First-principles data

At the r²SCAN level, YbCu4In (space group F-43m) shows a wavelength at the reflectance minimum of 700 nm and a dip reflectivity R_dip of 52 %.
At the r²SCAN+rVV10 level, 3R-niobium disulfide shows an electron effective mass for density of states calculations of 3.9 m₀, a 300 K effective density of conduction-band states NC of 1.9e+20 cm^-3, a gap to the next-higher conduction band in the same spin channel of 0.10 eV, an effective hole mass of 2.5 m₀, a density-of-states mass md* for holes of 2.5 m₀ and a VB effective density of states at 300 K of 9.7e+19 cm^-3.
At the r²SCAN level, Ni4PtAl (space group C2/m) shows a 3d-projected electron count per Ni site in the occupied bands of 8.8, a Ni 3d-band center vs. EF (occupied states) of -2.04 eV, a 5d-projected electron count per Pt site in the occupied bands of 9.0, a Pt 5d-band center vs. EF (occupied states) of -4.21 eV, a 3p-projected electron count per Al site in the occupied bands of 2.5 and an Al 3p-band center vs. EF (occupied states) of -4.56 eV.
At the r²SCAN+U level, YbMn(PO4)2 (space group P-1) shows a cell volume per atom of 12 A^3/atom.
At the r²SCAN shifted to the HSE06 gap level, LiBa2AgO4 (space group P4/mmm) shows a long-wavelength limit of the optical refractive index n∞ of 2.15, an optical permittivity ε_opt of 4.62, a refractive index n (λ = 589 nm) of 2.30, a Δn (long-wavelength limit) of 0.360, a 589 nm birefringence of 0.509 and an optical absorption edge at 1 μm⁻¹ (direct transitions only) of 2.80 eV.
According to r²SCAN+U, Ca2NiIO6 (space group P21/c) has a calculated energy band gap of 0.0 eV.
According to r²SCAN, Cu6CoGeS8 (space group F-43m) has a shear modulus G of 28.1 GPa, a Young's modulus of 76.0 GPa, a Poisson's ratio of 0.35, a crystal density of 4.54 g cm⁻³, a bulk modulus B of 86.3 GPa and a universal anisotropic index of 0.65.
At the r²SCAN level, KLi6IrO6 (space group R-3m) shows an electron effective mass in the ab plane of 16 m₀ and an electron effective mass along [001] of 21 m₀.
According to r²SCAN, LiGaCl3 (space group Pnma) has an energy spacing of the two uppermost valence bands of 0.00 eV.
According to r²SCAN, Sr2Pd4GaGe3 (space group P-4m2) has a reflectance (λ = 450 nm) of 51 %, a reflectance (λ = 550 nm) of 69 %, a reflectance (λ = 633 nm) of 73 % and a reflectance (λ = 650 nm) of 73 %.
According to r²SCAN, Sc4GaS2 (space group Cmcm) has a L* value of 74, a color coordinate a* of 1, a b* (CIELAB color) of 7 and a CIELAB chroma of 7.
At the r²SCAN level, Mg2CuGa6 (space group C2/m) shows a L* value of 91, a color coordinate a* of 0.00, a b* (CIELAB color) of 0.00 and a CIELAB chroma of 1.
According to r²SCAN, URhIn5 (space group P4/mmm) has a N(EF) of 0.37 per eV per atom.
According to r²SCAN, Fe2Ni7 (space group P-62m) has a cell volume per atom of 11 A^3/atom.
At the r²SCAN level, CrPtB (space group Cmcm) shows a density of states at the Fermi level with spin-orbit coupling of 0.44 per eV per atom and a cohesive energy with SOC of 5.28 eV per atom.
At the r²SCAN level, ScHfInAl (space group P4mm) shows an imaginary part of the dielectric constant due to interband transitions at 0.5 eV of 48, an imaginary part of the dielectric constant due to interband transitions at 0.75 eV of 38, an imaginary part of the dielectric constant due to interband transitions at 1 eV of 26, an imaginary part of the dielectric constant due to interband transitions at 1.25 eV of 24, an imaginary part of the dielectric constant due to interband transitions at 1.5 eV of 21 and an imaginary part of the dielectric constant due to interband transitions at 2 eV of 15.
According to r²SCAN, BaSr2Zn2 (space group C2/c) has a 5p-projected electron count per Ba site in the occupied bands of 6.0, a Ba 5p-band center vs. EF (occupied states) of -14.39 eV, a 3d-projected electron count per Zn site in the occupied bands of 10 and a Zn 3d-band center vs. EF (occupied states) of -7.29 eV.
According to r²SCAN, Zr6CoAl2 (space group P-62m) has an average Bader volume of Zr of 18.4 Å3, an average Bader volume of Co of 21.3 Å3 and an average Bader volume of Al of 24.9 Å3.
According to r²SCAN+rVV10, Ba3Si2As4 (space group C2/c) has a single-crystal elastic constant C44 of 16.7 GPa, a single-crystal elastic constant C55 of 18.7 GPa, a single-crystal elastic constant C66 of 41.6 GPa, a single-crystal elastic constant C15 of 1.8 GPa, a single-crystal elastic constant C25 of -2.3 GPa and a single-crystal elastic constant C35 of 5.5 GPa.
According to r²SCAN, Zr3IrCu2Al3 (space group P-62m) has an average Bader charge of Zr of 1.52 e, an average Bader charge of Ir of -4.14 e, an average Bader charge of Cu of -2.23 e and an average Bader charge of Al of 1.35 e.
At the r²SCAN level, Na3CuAs3 (space group C2/m) shows a cell volume per atom of 21 A^3/atom.
At the r²SCAN level, La2Mg2Ru (space group C2/c) shows a C_abs/V of a small sphere in water (400–700 nm) of 17 μm²/μm³ and a C_abs/V of a small sphere in water (700–1350 nm) of 6.2 μm²/μm³.
According to r²SCAN, ScMgNi10 (space group Pmmm) has a cell volume per atom of 12 A^3/atom.
At the r²SCAN+rVV10 level, SrGaAs (space group Pnma) shows a reflectance (λ = 450 nm) of 44 %, a reflectance (λ = 550 nm) of 41 %, a reflectance (λ = 633 nm) of 40 % and a reflectance (λ = 650 nm) of 40 %.